compound  system  method  remark  result
clean W(110)  surface W atom (bonded to 10 W, and to S of the adsorbate; level with the adsorbate-free surface's top heavy atom; one of 2 alike) beside reacted SF6 (split into FS (on W) and 5 × F (on W)), surface coverage 0.88 nm⁻²  r2SCAN on r2SCAN+rVV10 geometries  other products may be lower  Q_Bader of W (ground state) 0.24 e; Bader charge of W with the core hole (hole charge included) -0.35 e
2H-WSe2  V_Se-P_Se associate, 2H polytype, experimental lattice constants, charge state -1  DFT-r2SCAN  -  Bader atomic charge at a single W site (distance to defect centre: 1.9 Å) 0.89 e; avg. Bader charge (2 Se sites, 2.7 Å from defect center) -0.56 e; Bader atomic charge at a single W site (distance to defect centre: 2.9 Å) 0.91 e; Bader atomic charge at a single W site (distance to defect centre: 3.0 Å) 1.04 e; Bader atomic charge at a single W site (distance to defect centre: 3.6 Å) 0.90 e; Bader atomic charge at a single Se site (distance to defect centre: 3.7 Å) -0.53 e
α-cristobalite SiO2(101) with 4.9 single silanols per nm²  W atom (in F4HOW; bonded to O and 4 F, and to O of the surface) of the adsorbed product of the step O-WF5* + H2O → O-WF4(OH)* + HF (earlier: WF6 binds at O-H and loses F as HF), coverage 0.61 per nm²  r2SCAN on r2SCAN+rVV10 geometries  the product may have lower forms  Q_Bader of W (ground state) 3.34 e